Calculated properties

| formula | symmetry | case | theory | remark | result |
|---|---|---|---|---|---|
| ditantalum nitride | P$\bar{3}$1m, no. 162 | vacancy-mediated lithium diffusion, substituting for Ta, as a complex with a vacant Ta site | PBEsol on r2SCAN geometries | not checked against measurements; activation energies built on it missed their lab check | barrier to migration parallel to the (001) plane 3.56 eV; upper bound on the migration barrier for three-dimensional diffusion 3.97 eV; highest saddle-point energy for solute jumps, relative to the most stable solute–vacancy pair 1.43 eV |
| diffusion of the interstitial H in bulk diamond-cubic Si | - | with charge 0 | DD-PBE0 | not checked against measurements | migration energy (E$_{m}$) 0.39 eV |
| Si vacancy on Si-terminated W5Si3-type W5Si3(110) | - | ideal bulk termination | PBEsol | the same calculation in r2SCAN missed its lab check on pure metals' adatoms; a lower path may exist; another, rearranged cut of this plane is lower | migration barrier across [001] 2.36 eV; activation energy for diffusion perpendicular to [001] (formation + migration), stoichiometric crystal at 300 °C 2.79 eV |
| diffusion of the interstitial C along the Σ5 (210)[001] symmetric tilt grain boundary in CsCl-type NiAl | - | - | PBEsol | not checked against measurements | diffusion barrier along [001] 1.18 eV; diffusion barrier along [1$\bar{2}$0] 1.25 eV; excess migration barrier over bulk for the easiest direction 0.76 eV; migration barrier in the easiest direction minus the bulk's, plus the segregation energy -1.10 eV |
| NbN | P-6m2 | Ru migration by the vacancy mechanism, on Nb's site, paired with a vacancy of Nb | PBEsol on r2SCAN geometries | not checked against measurements; activation energies built on it missed their lab check | barrier to migration parallel to the (001) plane 3.28 eV; upper bound on the migration barrier for three-dimensional diffusion 4.02 eV; highest saddle-point energy for solute jumps, relative to the most stable solute–vacancy pair 3.18 eV |
| 4H-SiC | P63mc | Pt migration by the interstitial mechanism, path: the lowest for long-range travel within one plane, charge +2 | HSE06 | not checked against measurements | barrier height for migration 2.03 eV |
| divanadium nitride | P$\bar{3}$1m, no. 162 | migration of the ruthenium interstitial | RPBE on r2SCAN geometries | not checked against measurements | barrier to migration parallel to the (001) plane 2.00 eV; E$_{m}$ (3D) 2.59 eV; solution energy at the highest saddle point, relative to bulk Ru 6.59 eV |
| Nb | Im-3m | Ru migration by the interstitial mechanism | r2SCAN | not checked against measurements; activation energies built on it missed their lab check | E$_{m}$ (3D) 0.12 eV |
| Al vacancy at the C15-Al$_{2}$Ca(111) surface with Ca termination | - | most stable rearrangement of the surface atoms found with 1×1 periodicity | RPBE | the same calculation in r2SCAN missed its lab check on pure metals' adatoms; this form of the face wouldn't be stable in equilibrium | barrier height for migration 2.18 eV; Arrhenius activation energy for diffusion (formation + migration), stoichiometric material at 300 °C 3.42 eV |
| the Hf vacancy on Hf/Si-terminated CuAl2-type Hf2Si(211) | - | ideal cut, lowest-energy termination | PBEsol | the same calculation in r2SCAN missed its lab check on pure metals' adatoms; its lowest form is Si vacancy plus Si on Hf's site; this ideal face wouldn't be stable in equilibrium | diffusion barrier E$_{m}$ along [$\bar{1}$11] 2.40 eV; Arrhenius activation energy for diffusion (formation + migration) in direction [$\bar{1}$11], stoichiometric material at 300 °C 2.92 eV; hopping barrier along [$\bar{1}$11] measured from the deepest metastable state on the hop path 2.01 eV |
| alpha-titanium | P6$_{3}$/mmc, no. 194 | diffusion of titanium-site gallium via titanium vacancies, path: the lowest for long-range travel within one plane | PBEsol | - | barrier height for migration 0.79 eV |
| rock-salt TiN | Fm-3m | Re migration by the vacancy mechanism, path: the lowest for long-range travel, on Ti's site, paired with a vacancy of Ti | RPBE | not checked against measurements | barrier height for migration 3.73 eV |
| HZO | Pc, no. 7 | migration of the copper interstitial, an ordered alloy, path: the lowest for long-range travel along one line, charge +1 | PBEsol | not checked against measurements | barrier height for migration 1.12 eV |
| Ta2C | P-3m1 | Si migration by the interstitial mechanism | RPBE on r2SCAN geometries | not checked against measurements | diffusion barrier along [001] 3.28 eV; upper bound on the migration barrier for three-dimensional diffusion 3.33 eV; solution energy at the highest saddle point, relative to bulk Si 7.02 eV; relative energy of the true interstitial configuration, referenced to the most stable configuration with the atom on a host site 0.07 eV; migration barrier for purely interstitial diffusion, without occupying a host lattice site 3.26 eV |
| molybdenum | - | diffusion of molybdenum-site zinc via molybdenum vacancies, path: the lowest for long-range travel | r2SCAN | - | barrier height for migration 1.54 eV |
| iridium monosilicide | Pnma, no. 62 | substitutional Ir on the Si sublattice paired with a single Si vacancy | PBEsol | the same calculation in r2SCAN missed its lab check on diffusion in compounds; the perfect crystal would probably distort at 0 K; the crystal distorts easily, so it may depend on the cell | b-axis migration barrier 0.88 eV |
| ferroelectric orthorhombic hafnium oxide | - | migration of the carbon interstitial, path: the lowest for long-range travel along one line, charge +4 | r2SCAN | not checked against measurements | barrier height for migration 0.87 eV |
| Ta$_{2}$AlC | P6$_{3}$/mmc, no. 194 | vacancy-mediated tungsten diffusion, substituting for Al, as a complex with a vacant Al site | PBEsol on r2SCAN geometries | not checked against measurements; activation energies built on it missed their lab check | barrier to migration parallel to the (001) plane 1.42 eV; highest saddle-point energy for solute jumps, relative to the most stable solute–vacancy pair 1.42 eV |
| Ti$_{2}$AlC | P6$_{3}$/mmc, no. 194 | vacancy-mediated silicon diffusion, substituting for Al, as a complex with a vacant Al site | PBEsol on r2SCAN geometries | not checked against measurements; activation energies built on it missed their lab check | barrier to migration parallel to the (001) plane 0.90 eV; highest saddle-point energy for solute jumps, relative to the most stable solute–vacancy pair 0.77 eV |
| tantalum carbide | Fm$\bar{3}$m, no. 225 | migration of the lithium interstitial | PBEsol on r2SCAN geometries | not checked against measurements | E$_{m}$ (3D) 1.94 eV; solution energy at the highest saddle point, relative to bulk Li 6.38 eV |
| diffusion of the Mo self-interstitial along the (114)[1-10] symmetric tilt grain boundary in C11b MoSi2 | - | - | r2SCAN | not checked against measurements; a path might leave an antisite behind; may depend on the cell's width | diffusion barrier along [22$\bar{1}$] 2.58 eV; excess migration barrier over bulk for the easiest direction 1.00 eV; migration barrier in the easiest direction minus the bulk's, plus the segregation energy -4.61 eV |
| TiAlN2 | I41/amd | Mo migration by the interstitial mechanism, an ordered alloy | RPBE on r2SCAN geometries | not checked against measurements; a lower path may be missing | E$_{m}$ (3D) 1.72 eV; solution energy at the highest saddle point, relative to bulk Mo 10.78 eV |
| zirconium carbide | Fm$\bar{3}$m, no. 225 | vacancy-mediated copper diffusion, substituting for Zr, as a complex with a vacant Zr site | RPBE on r2SCAN geometries | not checked against measurements; a lower path may be missing; activation energies built on it missed their lab check | E$_{m}$ (3D) 3.93 eV; highest saddle-point energy for solute jumps, relative to the most stable solute–vacancy pair 1.81 eV |
| diffusion of the Al self-interstitial in bulk Al3Sc | - | - | r2SCAN+rVV10 | the same calculation in r2SCAN missed its lab check | migration energy (E$_{m}$) 0.07 eV |